Calculated properties

Within DFT (r2SCAN), Ta6W5Fe (space group Immm) is found to have a plasma frequency of 5.02 eV, a rms Fermi velocity of 5.56 ×10⁵ m/s, a resistivity times mean free path of 11.9 ×10⁻¹⁶ Ω m², a lowest plasma frequency of 4.56 eV, a highest plasma frequency of 5.66 eV and a resistivity times mean free path along best axis of 9.57 ×10⁻¹⁶ Ω m².

Y₅Ru₄Pd (space group P4/mmm, tetragonal) was studied in DFT (r2SCAN), where its absorption of a small sphere in water (400 to 700 nm) equals 20 μm²/μm³ and its absorption of a small sphere in water (700 to 1350 nm) equals 6.7 μm²/μm³.

SrNb₃O₇N (space group Cm, monoclinic) was studied in hybrid DFT (HSE06), where its calculated least direct gap equals 3.00 eV and its calculated band gap with spin-orbit coupling equals 2.73 eV.

Tl2Ni3Se4 (space group Fmmm) was studied in hybrid DFT (HSE06), where its calculated least direct gap equals 0.99 eV, its calculated band gap with spin-orbit coupling equals 0.85 eV and its calculated least direct gap with spin-orbit coupling equals 0.91 eV.

Within DFT (r2SCAN), YIrO₅ (space group C2/c, monoclinic) is found to have a resistivity times mean free path along worst axis of 56.0 ×10⁻¹⁶ Ω m².

Within hybrid DFT (HSE06), Na₃Mg₂P₅O₁₆ (space group P2/c, monoclinic) is found to have a calculated least direct gap of 7.00 eV and a calculated band gap with spin-orbit coupling of 6.76 eV.

Within DFT (r2SCAN), ordered Pd₈Sb₀.₅P₂.₅ (space group P1̄, triclinic) is found to have a mean Bader charge (Pd) of -0.05 e, a mean Bader charge (Sb) of 0.58 e and a mean Bader charge (P) of 0.04 e.

ScOsO₄ (space group P2₁/c, monoclinic) was studied in DFT (r2SCAN), where its magnetic moment equals 0.00 μB per atom.